Computed values

## (30-31)-oriented intermetallic HoNiCu4 surface [No. 187], no spin
PBEsol results
specific surface energy: 1.77 J m⁻²

## Zr3SnO8 [P2], (021) surface
r2SCAN results
specific surface energy: 1.52 J m⁻²

## (010)-oriented distorted perovskite calcium hafnium sulfide surface
r2SCAN+rVV10 results
specific surface energy: 0.84 J m⁻²

## MgSnP2 [I-42d], (110) surface
r2SCAN results
specific surface energy: 0.80 J m⁻²

## (111)-oriented intermetallic MnPt7 surface [No. 225]
r2SCAN results
specific surface energy: 1.68 J m⁻²

## Ta3VO8 [Cm], (40-1) surface
r2SCAN results
specific surface energy: 1.01 J m⁻²

## (100)-oriented Cu2CdGeSe2S2 surface [No. 5]
r2SCAN results
remark: may be polar
specific surface energy: 0.89 J m⁻²

## (110)-oriented Cu2MgSiS4 surface [No. 31]
r2SCAN results
specific surface energy: 0.39 J m⁻²

## indium tin telluride InSn2Te3 [No. 164], (21-32) facet
r2SCAN+rVV10 results
specific surface energy: 0.40 J m⁻²

## magnesium cadmium zinc sulfide MgCdZn2S4 [No. 121], (102) facet
r2SCAN+rVV10 results
specific surface energy: 0.66 J m⁻²

## (001)-oriented intermetallic HfTa5Nb6 surface [No. 71]
r2SCAN results
specific surface energy: 2.23 J m⁻²

## scandium gallium germanide Sc2GaGe [No. 38], (001) facet
r2SCAN results
specific surface energy: 1.06 J m⁻²

## Zn2SiO5 [Imm2], (211) surface
r2SCAN results
remark: may be polar
specific surface energy: 1.06 J m⁻²

## (110)-oriented intermetallic Sc4Zn3Ga surface [No. 229]
r2SCAN results
specific surface energy: 1.44 J m⁻²

## lead titanium oxide PbTi2O6 [No. 12], (10-1) facet
r2SCAN results
specific surface energy: 0.84 J m⁻²

## (100)-oriented B2 HfOs surface
r2SCAN results
specific surface energy: 3.02 J m⁻²

## (201)-oriented intermetallic Sm2Cu2Cd surface [No. 127]
r2SCAN results
specific surface energy: 1.03 J m⁻²

## (011)-oriented SrLaMgTaO6 surface [No. 7]
r2SCAN+rVV10 results
specific surface energy: 1.70 J m⁻²

## Ag2Ga2Te3Se [C2], (001) surface
r2SCAN+rVV10 results
specific surface energy: 0.45 J m⁻²

## rubidium iridium sulfide RbIrS2 [No. 166], (0001) facet
r2SCAN+rVV10 results
remark: may be polar
specific surface energy: 1.33 J m⁻²

## gallium monosulfide (GaS) [No. 160], (0001) facet
r2SCAN results
specific surface energy: 0.03 J m⁻²

## Cd2Sn2SbP3 [C2], (001) surface
r2SCAN results
remark: may be polar
specific surface energy: 0.63 J m⁻²

## calcium nitride Ca8N5 [No. 12], (111) facet
r2SCAN results
specific surface energy: 0.58 J m⁻²

## lead platinum oxide Pb2PtO4 [No. 135], (110) facet
r2SCAN results
specific surface energy: 0.38 J m⁻²